{"formula": "amorphous AlOF", "case": "reaction Al* + 3 F* + 3 HCl(g) → Al vacancy + AlCl3(g) + 3 HF(g) at a top Al atom (originally bonded to 4 F and 2 O), in a rebuilt form of the surface, 1.39 nm² cell", "xc": "r2SCAN+rVV10", "remark": "this method missed its lab check on which materials etch; one site of one small amorphous model", "overall reaction energy, normalised to the number of atoms removed [eV]": 6.26}
{"formula": "SnF4(001)", "case": "reaction Sn* + 4 F* + NH3(g) → Sn vacancy + SnF4(NH3)(g) at a top Sn atom (originally bonded to 6 F), 1.65 nm² cell", "xc": "rev-vdW-DF2//r2SCAN+rVV10", "remark": "not checked against measurements", "overall reaction energy, normalised to the number of atoms removed [eV]": 2.07}
{"formula": "bulk ZrF4", "sg": "C2/c", "case": "etch reaction ZrF4(s) + 2 HCl(g) → ZrF2Cl2(g) + 2 HF(g)", "xc": "HSE06-D3(BJ)//r2SCAN+rVV10", "remark": "only r2SCAN+rVV10 has a lab check's verdict", "overall reaction energy, normalised to the number of atoms removed [eV]": 2.58}
{"formula": "5-coordinated surface site of GaF3 (01-12)", "case": "reaction Ga* + 3 F* + 3 Sn(acac)2(g) → Ga vacancy + Ga(acac)3(g) + 3 SnF(acac)(g) at a top Ga atom (originally bonded to 5 F), 2.01 nm² cell", "xc": "ωB97M-V//r2SCAN+rVV10", "remark": "r2SCAN+rVV10 missed its lab check on which materials etch", "overall reaction energy, normalised to the number of atoms removed [eV]": 2.73}
{"formula": "bulk crystalline In2O3", "sg": "Ia-3", "case": "etch reaction 1/2 In2O3(s) + 3 HCl(g) + 2 CO(g) → InCl3(CO)2(g) + 1.5 H2O(g)", "xc": "rev-vdW-DF2//r2SCAN+rVV10", "remark": "only r2SCAN+rVV10 has a lab check's verdict", "overall reaction energy, normalised to the number of atoms removed [eV]": -0.90}
{"formula": "am-Al2O3 with 7.2 F per nm² of surface", "case": "reaction Al* + 3 F* + 2 Zn(C2H5)2(g) → Al vacancy + AlF(C2H5)2(g) + 2 ZnF(C2H5)(g) at a top Al atom (originally bonded to 2 O and 2 F), 1.11 nm² cell", "xc": "rev-vdW-DF2//r2SCAN+rVV10", "remark": "r2SCAN+rVV10 missed its lab check on which materials etch; one patch of a glass that a learned potential made; the surface is metastable, as it has a lower form", "overall reaction energy, normalised to the number of atoms removed [eV]": 4.04}
{"formula": "bulk crystalline MgCl2", "sg": "R-3m", "case": "etch reaction MgCl2(s) + 2 H2(g) → MgH2(g) + 2 HCl(g)", "xc": "HSE06-D3(BJ)//r2SCAN+rVV10", "remark": "only r2SCAN+rVV10 has a lab check's verdict", "overall reaction energy, normalised to the number of atoms removed [eV]": 6.47}
{"formula": "LaF3(0001)", "case": "reaction La* + 3 F* + 3 Hhfac(g) → La vacancy + La(hfac)3(g) + 3 HF(g) at a top La atom (originally bonded to 9 F), 1.33 nm² cell", "xc": "HSE06-D3(BJ)//r2SCAN+rVV10", "remark": "r2SCAN+rVV10 missed its lab check on which materials etch", "overall reaction energy, normalised to the number of atoms removed [eV]": 4.55}